PET-MAD-S 1.6 (machine-learned potential) predicts that Ag2PbBr4 (C2/m, no. 12) has a volume per atom of 31.7 Å³/atom. PET-OMat-S+D3(BJ) (machine-learned potential) predicts that CdGa4Sb4Te (R3m, no. 160) has a softest optical mode frequency at q = 0 (negative if unstable) of 23.70 cm^-1. r2SCAN predicts that MgCu2SnOSe3 (Cm, no. 8) (remark: without LO-TO splitting) has a top zone-centre optical mode of 528 cm^-1. vdW-DF gives Pb2LaNbO6 (I4/m, no. 87) (remark: doubtful: it includes the strain energy of another functional's geometry) a ΔHf of -2.41 eV atom⁻¹. PET-OMAD-S (machine-learned potential) gives GaAlIn2NAs3 (Pmm2, no. 25) a softest optical mode frequency at q = 0 (negative if unstable) of 53.77 cm^-1. PBEsol predicts that BaMg2Sb2 (P-3m1) has an average lattice thermal conductivity at 300 K of 6.662 W/m·K, a κ_lat ⊥ c at 300 K of 6.792 W/m·K, a c-axis lattice thermal conductivity at 300 K of 6.402 W/m·K and a direction-averaged lattice contribution to the thermal conductivity at 300 K with every element isotopically pure of 6.789 W/m·K. r2SCAN gives Li4Ba2Ca2SbAs3 (Cm, no. 8) a calculated energy band gap of 0.92 eV. mBEEF predicts that Gd2Ni2GeSi (P-6m2, no. 187) has a magnetic moment of 2.53 μB/atom. PBEsol+D3(BJ) gives Ga4Al2P3As3 (P-4m2) a direction-averaged hole mass mh (harmonic mean) of 0.194 m0. LDA gives BaCd2O3 (P-3m1, no. 164) a ΔHf of -1.68 eV atom⁻¹. rVV10 gives Pt2ZrS3Se3 (P3m1) (at 2 GPa) a softest optical mode frequency at q = 0 (negative if unstable) of 32.45 cm^-1. LDA gives rutile SnO2 (P42/mnm) (+1.2% uniaxial strain along [001]) an energy relative to the unstrained structure of 1.570 meV per atom and a σ_uniaxial (tensile > 0) of 3.673 GPa. r2SCAN predicts that La6Sb2AsTe3 (C2/m, no. 12) has a crystallographic density Dx of 6.292 g/cm^3, a mean NN distance of 3.183 Å, an a-axis length of 14.44 Å, a cell length b of 6.468 Å, a lattice parameter c of 9.136 Å and an interaxial angle β in the conventional cell of 108.4 degrees. HSE06 gives Cd3BeSeTe3 (Pmm2, no. 25) a crystallographic density Dx of 5.568 g/cm^3, a mean NN distance of 2.563 Å, an a-axis length of 4.363 Å, a cell length b of 8.768 Å, a lattice parameter c of 6.300 Å and a Cd-site bond length averaged over the 4 nearest neighbours of 2.770 Å. PBEsol gives ordered Ga0.5Al0.5As (Pmm2, no. 25) a calculated minimum direct energy gap of 1.054 eV. r2SCAN predicts that Ga2AlPSb2 (P3m1, no. 156) has an average electron effective mass of 0.17 m0. HSE06 gives GaAl2NP2 (P3m1, no. 156) (+1% biaxial strain parallel to (0001)) an a-axis length of 3.636 Å, a crystallographic density Dx of 3.225 g/cm^3, a mean NN distance of 2.159 Å, a smallest first-neighbour distance of gallium of 1.967 Å and a longest Ga–neighbour distance in the first coordination sphere of 1.967 Å. BEEF-vdW predicts that LaTi2Ni (P4/mmm, no. 123) (constrained to the LaSc2Ni lattice) has an electronic DOS in a window of about ±0.2 eV centered on the Fermi energy of 2.183 states/eV per atom and a Fermi velocity averaged over the Fermi surface of 1.626 10⁵ m/s. LDA gives Ru2B3 (P6_3/mmc, no. 194) a calculated energy band gap of 0.00 eV. r2SCAN predicts that TiCuZnAl (Pmmm) has an electronic DOS in a window of about ±0.2 eV centered on the Fermi energy of 0.631 states/eV per atom and a Fermi velocity averaged over the Fermi surface of 3.896 10⁵ m/s. PBEsol predicts that Pd2AuCu (P4/mmm, no. 123) has an electronic DOS in a window of about ±0.2 eV centered on the Fermi energy of 0.800 states/eV per atom and a Fermi velocity averaged over the Fermi surface of 4.058 10⁵ m/s. PET-OMat-S (machine-learned potential) predicts that Ga2Al2BAs5 (R3m, no. 160) has a softest optical mode frequency at q = 0 (negative if unstable) of 44.65 cm^-1, an average lattice thermal conductivity at 300 K of 13.42 W/m·K, a κ_lat ⊥ c at 300 K of 14.78 W/m·K, a c-axis lattice thermal conductivity at 300 K of 10.70 W/m·K and a direction-averaged lattice contribution to the thermal conductivity at 300 K with every element isotopically pure of 13.54 W/m·K. r2SCAN gives Ag3Cu (Pmm2, no. 25) an a-axis length of 2.853 Å, a cell length b of 4.598 Å, a lattice parameter c of 4.869 Å, a crystallographic density Dx of 10.06 g/cm^3 and a mean NN distance of 2.790 Å. revTPSS gives Cs2Li2SnO4 (C2/m, no. 12) (constrained to the Rb2Li2SnO4 lattice) a calculated minimum direct energy gap of 3.487 eV.